CoPt3 (Pm-3m); r²SCAN+rVV10, with independent particles; film extinction coefficient at 365 nm: 3.33; n (film, λ = 365 nm): 1.68
Al1 Ca3 (P63/m, No. 176); r²SCAN, with independent particles; film extinction coefficient at 365 nm: 1.90; n (film, λ = 365 nm): 1.08
Fe3 Ni8 (C2/m, No. 12); r²SCAN, with independent particles; film extinction coefficient at 365 nm: 3.30; n (film, λ = 365 nm): 1.73
stannite Cu2CdGeSe4; r²SCAN+rVV10 with the gap of HSE06, with independent particles; film extinction coefficient at 365 nm: 0.84; n (film, λ = 365 nm): 2.94
Ag5 Hg2 Mg1 (Pbam, No. 55); r²SCAN+rVV10, with independent particles; film extinction coefficient at 365 nm: 2.27; n (film, λ = 365 nm): 0.82
Cu2 O7 Ta2 (C2/c, No. 15); r²SCAN+U with the gap of HSE06, with independent particles; film extinction coefficient at 365 nm: 0.00; n (film, λ = 365 nm): 2.19
Bi1 Sc2 Te1 (Pbcm, No. 57); r²SCAN+rVV10, with independent particles; film extinction coefficient at 365 nm: 1.75; n (film, λ = 365 nm): 2.84
Cu4 Gd1 In1 (F-43m, No. 216); r²SCAN, with independent particles; film extinction coefficient at 365 nm: 2.76; n (film, λ = 365 nm): 1.82
Ba3 Sn2 (P43212, No. 96); r²SCAN+rVV10 with the gap of HSE06, with independent particles; film extinction coefficient at 365 nm: 2.44; n (film, λ = 365 nm): 2.34
B2 Ru3 Y1 (P6/mmm, No. 191); r²SCAN, with independent particles; film extinction coefficient at 365 nm: 2.54; n (film, λ = 365 nm): 2.86
In4 Ni1 Sn4 (Cmmm, No. 65); r²SCAN+rVV10, with independent particles; film extinction coefficient at 365 nm: 3.87; n (film, λ = 365 nm): 1.16
LuCoO3 perovskite (Pnma, No. 62); r²SCAN with the gap of HSE06, with independent particles; film extinction coefficient at 365 nm: 0.13; n (film, λ = 365 nm): 3.17
Ag1 P1 S1 (Pnma, No. 62); r²SCAN+U with the gap of HSE06, with independent particles; film extinction coefficient at 365 nm: 0.94; n (film, λ = 365 nm): 3.32
Rh1 Si1 V6 (Pm-3, No. 200); r²SCAN+rVV10, with independent particles; film extinction coefficient at 365 nm: 3.30; n (film, λ = 365 nm): 2.60
Ti6InBi (Pm-3); r²SCAN, with independent particles; film extinction coefficient at 365 nm: 2.60; n (film, λ = 365 nm): 2.29
Ge5 Sc1 V5 (C2/m, No. 12); r²SCAN, with independent particles; film extinction coefficient at 365 nm: 2.27; n (film, λ = 365 nm): 2.99
Ti3NbMn3 (P-6m2); r²SCAN, with independent particles; film extinction coefficient at 365 nm: 3.03; n (film, λ = 365 nm): 2.56
1T-VSe2; r²SCAN+rVV10, with independent particles; film extinction coefficient at 365 nm: 1.83; n (film, λ = 365 nm): 3.07
Mn2 Pd9 Sc1 (P4/mmm, No. 123); r²SCAN, with independent particles; film extinction coefficient at 365 nm: 2.75; n (film, λ = 365 nm): 2.24
Ca3 Na1 O6 Ru1 (R-3c, No. 167); r²SCAN with the gap of HSE06, with independent particles; film extinction coefficient at 365 nm: 0.41; n (film, λ = 365 nm): 2.18
Mn1 Se8 Ta3 (Imm2, No. 44); r²SCAN+rVV10, with independent particles; film extinction coefficient at 365 nm: 1.54; n (film, λ = 365 nm): 2.96
S2 Ta1 (P63mc, No. 186); r²SCAN, with independent particles; film extinction coefficient at 365 nm: 0.97; n (film, λ = 365 nm): 3.46
ordered Mg0.5Zn4.5Al (I41/amd, No. 141); r²SCAN, with independent particles; film extinction coefficient at 365 nm: 4.14; n (film, λ = 365 nm): 0.85
Ge4 Hf2 Zr3 (P21/c, No. 14); r²SCAN, with independent particles; film extinction coefficient at 365 nm: 2.29; n (film, λ = 365 nm): 3.00
In1 La5 Te4 (I4/m, No. 87); r²SCAN+rVV10, with independent particles; film extinction coefficient at 365 nm: 1.09; n (film, λ = 365 nm): 2.68
alpha-MnMoO4 (C2/m, No. 12); r²SCAN+U with the gap of HSE06, with independent particles; film extinction coefficient at 365 nm: 0.00; n (film, λ = 365 nm): 2.37
Ho1 Li1 Rh2 (Fm-3m, No. 225); r²SCAN, with independent particles; film extinction coefficient at 365 nm: 2.44; n (film, λ = 365 nm): 1.73
Cu1 Fe1 Na2 O4 (P2/m, No. 10); r²SCAN+U with the gap of HSE06, with independent particles; film extinction coefficient at 365 nm: 1.17; n (film, λ = 365 nm): 2.28
Hf2Zr2N3 (C2/m); r²SCAN, with independent particles; film extinction coefficient at 365 nm: 2.41; n (film, λ = 365 nm): 1.60
Cu2 Hg1 In2 (P4/mbm, No. 127); r²SCAN, with independent particles; film extinction coefficient at 365 nm: 2.97; n (film, λ = 365 nm): 0.83
Cr1 O6 Te1 Tl1 (P-31c, No. 163); r²SCAN+U with the gap of HSE06, with independent particles; film extinction coefficient at 365 nm: 0.27; n (film, λ = 365 nm): 2.55
Cu1 Gd2 Rb1 Se4 (Cmcm, No. 63); r²SCAN with the gap of HSE06, with independent particles; film extinction coefficient at 365 nm: 0.55; n (film, λ = 365 nm): 3.20